DFT results

When CdSb2O4 (space group P21/m) is calculated with r2SCAN+rVV10, the density ρ is 6.26 g cm⁻³ and the cohesive energy of the solid is 4.04 eV per atom.

When CrWO4 (space group P-42_1m) is calculated with DFT-r2SCAN, the Λ50 at 300 K (phonon BTE, r2SCAN) is 105.7 nm and the proportion of heat-carrying phonon scattering due to four-phonon interactions in an r2SCAN BTE calculation at 300 K is 1.9 %.

When TaW2B (space group Cmcm) is calculated with DFT-r2SCAN, the volume is 13.8 A^3/atom.

When ScBeSi (space group I4_1md) is calculated with phonons alone in r2SCAN, at 300 K, the electron MFP at 300 K (r²SCAN, incl. SOC correction if any) is 8.3 nm and the phonon-limited electrical resistivity at 300 K is 17.03 micro-ohm cm.

We ran Boltzmann equation in PET-OMat, on a structure that the potential relaxed and DFT didn't on V4O9 (space group Pc) (temperature: 300) and found that its mean LTC at 300 K (phonon Boltzmann equation, machine-learned force field) is 1.32 W m⁻¹ K⁻¹, its mean lattice contribution to the thermal conductivity at 300 K with all elements monoisotopic (Boltzmann equation, machine-learnt potential) is 1.32 W m⁻¹ K⁻¹, its MLIP-BTE average phonon linewidth normalized by frequency at 300 K is 2.87 %, its relative coherence contribution to the lattice thermal conductivity at 300 K (BTE, machine-learned potential) is 27.72 %, its relative weight of the four-phonon channel in the scattering of phonons that carry heat, from MLIP-based Boltzmann transport at 300 K is 22.3 % and its MFP below which phonons contribute 50% of κ_lat at 300 K (ML potential, BTE) is 7.9 nm.

When NbZnSi (space group Cmcm) is calculated with r2SCAN+D4, the calculated bandgap energy is 0.00 eV.

We ran DFT-r2SCAN on AuTiS2 (space group P63/mmc) and found that its volume is 18.9 A^3/atom.

When Mg2IrTcO6 (space group Pc) is calculated with DFT-r2SCAN, the density ρ is 6.89 g cm⁻³, the cohesive energy of the solid is 5.29 eV per atom and the total DOS at the Fermi energy is 0.257 per eV per atom.

We ran DFT-r2SCAN on ZrMo6S8 (space group P1) and found that its calculated bandgap energy is 0.68 eV.

We ran DFT-r2SCAN on LiBeSiAsSe2 (space group C222_1) and found that its net spin moment is 0.00 μB per atom.

We ran DFT-r2SCAN on beryllium diphosphide (space group C2/c) and found that its incompressibility is 95 GPa.

We ran r2SCAN+rVV10 on AgGaAl2 (space group R-3m) and found that its spin polarization of the current (negative for minority spin) is 0.00 %, its rms Fermi velocity is 13.29 10⁵ m/s, its lowest Drude plasma frequency in any crystal direction is 7.65 eV, its electron mean free path–resistivity product λρ_0 is 8.2 10⁻¹⁶ Ω m², its resistivity–mean free path product along the most favorable axis is 7.3 10⁻¹⁶ Ω m² and its highest ρλ among the transport axes is 10.9 10⁻¹⁶ Ω m².